First-principles data

* elemental silver, Pd in dilute solid solution: r2SCAN meta-GGA (remark: it replaces Ag) heat of solution ΔH_sol from the pure element -0.29 eV, dissolution energy at saturation 0.02 eV, solute relaxation volume -3.0 Å³ per solute atom, vacancy–solute binding energy at the most strongly binding neighbor site -0.06 eV
* ZrRh in Pnma, Sb in dilute solid solution: r2SCAN meta-GGA (remark: it replaces Rh; with a chemical potential of -1.72 eV for the replaced atom) heat of solution ΔH_sol from the pure element -0.56 eV